Calculated properties

hexagonal niobium diboride (No. 191), hydrogen trapped by the niobium vacancy by r2SCAN (remark: not checked against measurements; the real crystal is probably full of vacancies, unlike this ideal one) → base-10 logarithm of the number of vacancies per host atom needed to bind half of the hydrogen atoms at 100 °C -16.0, base-10 logarithm of the number of vacancies per host atom needed to bind half of the hydrogen atoms at 400 °C -9.4, base-10 logarithm of the number of vacancies per host atom needed to bind half of the hydrogen atoms at 800 °C -6.3